First-principles data

r2SCAN gives TiTaCr (Imma) a computed Eg^SOC of 0.00 eV.